Computed values

- amorphous SiO₂ surface bearing 4.1 OH groups per nm², reaction Mo(CO)6 → Mo(CO)5* + CO at a full inhibitor layer of 1,3-dimethylimidazol-2-ylidene (bound by IMe + H* → C5H9N2*; 0.7 per nm²), 1.45 nm² supercell, gas pressure 10 Pa: transition-state theory on ωB97M-V//r²SCAN+rVV10 (remark: not checked against measurements; an unconfirmed saddle; one patch of a glass that a learned potential made; the slab has a lower form; with estimated vibrations) Arrhenius activation energy of the reaction from the adsorbed state at 250 °C 1.16 eV, log10 of the surface reaction rate constant relative to the adsorbed state, k in s⁻¹, T = 250 °C 1.3, log10 of the reverse rate constant in s⁻¹ at 250 °C 3.6, log10 of the fraction of impinging molecules that react at 250 °C -10.0